| compound | system | theory | remark | result |
|---|---|---|---|---|
| pristine copper (100) surface | one impact of a neutral 50 eV Ar atom, normally incident, aimed 0.95 Å from one top-layer Cu atom and 1.75 Å from another, substrate temperature 0 K, depths relative to the highest substrate atom, negative above it | r²SCAN molecular dynamics | one trajectory, not a mean | potential energy change at 373.1 fs 15.06 eV; potential energy change at 627.8 fs 8.67 eV |
| clean In₂O₃(111) (bixbyite, space group Ia-3) | F atom (bonded to 2 In of the surface) of reacted SiF4 (split into F3Si (on O) and F (on In)), adsorbate coverage of 0.56 per nm² | PBEsol ΔSCF on r²SCAN+rVV10 geometries | its lab check passed, but had no case like this; other products may be lower | F 1s binding energy (referenced to the vacuum level of the adsorbate-free surface, calibrated to one measured line) 688.64 eV |
| otherwise H-covered (0001) surface of 4H-SiC | reaction H(g) + SiH2Cl* → SiH2* + HCl(g) (abstraction by a radical) at a surface Si atom, adjacent Si-H group, surface supercell of 0.98 nm² | transition-state theory on ωB97M-V//r²SCAN+rVV10 | r2SCAN+rVV10 missed its lab check on barriers | lg(r/s⁻¹) per free surface site, gas → TS, 1 Torr, 1100 °C 3.2; lg(r/s⁻¹) per free surface site, gas → TS, 1 Torr, 1350 °C 3.6; lg(r/s⁻¹) per free surface site, gas → TS, 1 Torr, 1600 °C 3.9 |
| 1T-hafnium disulfide | vanadium on the Hf site, Δμi = 0 for all elements, relative to the elemental phases | rev-vdW-DF2 with HSE06 band edges | not checked against measurements | defect formation energy at mid-gap 2.78 eV; preferred defect charge q with the electron chemical potential at mid-gap -1 e |
| gaseous MgMe(NH2) | name: amido(methyl)magnesium | G0W0@ωB97X-D3(BJ)//ωB97X-D3(BJ) | not checked against measurements | electron binding energy of occupied level 2, numbered downward from the highest with degenerate levels taken together 9.6 eV; electron binding energy of occupied level 3, numbered downward from the highest with degenerate levels taken together 12.5 eV; electron binding energy of occupied level 4, numbered downward from the highest with degenerate levels taken together 13.3 eV; electron binding energy of occupied level 5, numbered downward from the highest with degenerate levels taken together 15.2 eV; electron binding energy of occupied level 6, numbered downward from the highest with degenerate levels taken together 21.2 eV; electron binding energy of occupied level 7, numbered downward from the highest with degenerate levels taken together 25.0 eV |
| SiHBr₃(ads) on Mo₅Si₃(110) with Si termination | - | detailed balance with unit sticking on optB88-vdW//rev-vdW-DF2 | the same calculation in rev-vdW-DF2 missed its lab check on binding energies | common logarithm of the desorption rate coefficient k_des in s⁻¹ at 200 °C 10.4; common logarithm of the desorption rate coefficient k_des in s⁻¹ at 300 °C 11.4; common logarithm of the desorption rate coefficient k_des in s⁻¹ at 400 °C 12.1 |
| 2H-aluminum nitride | H-Ti pair (Hᵢ–Ti_{Al}), charge +1, spin 1/2, about Cs symmetry, nucleus: N with 3 Al at 1.88 to 1.89 Å and 1 Ti at 2.07 Å, 2.07 Å from the atom with the most spin | HSE | this charge is never the stable one | ¹⁴N HFC principal value Aii (lowest in magnitude) -0.19 MHz; ¹⁴N A-tensor eigenvalue of intermediate magnitude -4.46 MHz; largest-magnitude principal value of the ¹⁴N hyperfine tensor -4.73 MHz; core-polarization correction to the ¹⁴N Fermi-contact hyperfine coupling -0.46 MHz |
| Ga₂O₃ (amorphous) | Ga atom (with a share of the trapped electrons; neighbours O at 1.91, 1.95 and 2.01 Å; nearest metal Ga at 2.45 Å; 1.63 Å from the defect) at an O vacancy with one H 2.5 Å away (charge -1; as H on metal; the missing O was bonded to 3 Ga; the metals nearest to the vacant site are Ga at 1.1 Å, Ga at 1.6 Å, Ga at 2.5 Å, Ga at 3.1 Å and Ga at 3.4 Å) | LAK ΔSCF on r²SCAN geometries | not checked against measurements; a learned potential made the glass; metals trap two of the electrons; without the cell's charged background, about 0.2 eV higher per unit of positive charge | Ga 2p binding energy relative to the average for gallium in the defect-free film -0.02 eV |
| gas-phase proton-transfer reaction Al(CH₃)(OH)₂ + H₂O → Al(OH)₃ + CH₄ | - | transition-state theory with Eckart tunneling on ωB97M-V//ωB97X-D3(BJ) | this method missed its lab check on rates | log₁₀ reaction probability per collision (100 °C, high-pressure limit) -4.6; log₁₀ reaction probability per collision (200 °C, high-pressure limit) -4.6; log₁₀ reaction probability per collision (300 °C, high-pressure limit) -4.5; log₁₀ reaction probability per collision (400 °C, high-pressure limit) -4.4 |
| mono-F-terminated Si(100)-(2×1) (one F bonded to each dimer atom) | etch step (*Ge)(*Si)(*SiF)SiF + F(g) → (*Si)(*SiF)SiF2 + *Ge• (F• breaking the Si-Ge back bond, from the Si side; Ge in place of one of the site's Si neighbours), 1.18 nm² surface cell | r²SCAN+rVV10 | this method missed its lab check on barriers; no saddle was found; semilocal DFT tends to lower or remove radicals' barriers | forward activation energy, relative to the initial state (IS) 0.00 eV |
| alpha-alumina | La-Hf pair (LaAl–HfAl), charge 0, spin 1/2, about C3 symmetry, nucleus: O with 2 Al at 1.83 to 1.84 Å, 1 Hf at 2.11 Å and 1 La at 2.48 Å, 2.11 Å from the atom with the most spin, mean of 3 alike | r²SCAN on HSE06 geometries | - | electric quadrupole interaction constant eQV_zz/h of O-17 -3.47 MHz; ∫(ρ↑ − ρ↓) dV over the atom's Voronoi cell 0.049 electrons |
| O₂(ads) → 2 O(ads) on Ru(0001) covered with 9.8 CO nm⁻² | surface cell area 1.02 nm² | harmonic transition-state theory on rev-vdW-DF2 | this method missed its lab check on clean surfaces' barriers; any barrier to entering the layer is left out | log10 of the unblocked reaction probability per gas-surface encounter at 300 °C (no blocking by the layer) 0.0 |